Within r2SCAN+D3(BJ), a two-dimensional (2D) nanosheet of Li2PdBr6 [P-31m] (2 layers) is found to have an ionization potential of 7.40 eV.
Within vdW-DF-cx, the (010) surface of CaLaNiCu [Amm2] (7.9 Å film) (remark: doubtful: it includes the strain energy of another functional's geometry) is found to have a surface formation energy of 1.31 J m⁻².
V2CrMo3Mn6 [I4mm] was studied in r2SCAN meta-GGA (remark: doubtful: the cells may be in different spin or electronic states, so their differences needn't come from the stated change), where its average volume per atom equals 12.3 Å3/atom.
Within r2SCAN-L, Nb2V2B3 [C2/m] is found to have a D(E) averaged from about 0.4 eV below to about 0.4 eV above E_F of 0.456 states/eV per atom.
A (001) thin film of Co2Ag2Cu (about 11 Å thick (on the ordered crystal's own axes)) was studied in DFT (PBEsol), where its lattice parameter a equals 2.697 angstrom, its b lattice parameter equals 8.901 angstrom, its average nearest-neighbor distance equals 2.457 angstrom and its thickness between the outermost atoms equals 9.854 angstrom.
Within MS1, ScHfIrRh [F-43m] is found to have a D(E) averaged from about 0.4 eV below to about 0.4 eV above E_F of 0.618 states/eV per atom.
The (010) surface of Nb3WMo6 [P21/m] (9.0 Å film) was studied in DFT (PBEsol), where its D(E) averaged from about 0.2 eV below to about 0.2 eV above E_F equals 0.803 states/eV per atom.
Within MACE-MPA-0 (machine-learned potential), the (110) surface of CrMnCoSi [F-43m] (4.0 Å film) is found to have a surface formation energy of 1.94 J m⁻².
A neutral Br vacancy in a sheet of ZrSHBr (48-atom cell) was studied in HISS (remark: doubtful), where its ionization potential equals 6.59 eV.
Within r2SCAN+D3(BJ), Sc4RuZn [P4/mmm] is found to have an average volume per atom of 19.9 Å3/atom.
Within HSE06 hybrid DFT, Ba3Zn2NiO6 [C2] is found to have a computed E_gap of 2.99 eV.
Within MS-PBEl, the (100) surface of Rh3GeBi2 [Cmc21] (11.6 Å film) is found to have a work function φ of 4.21 eV.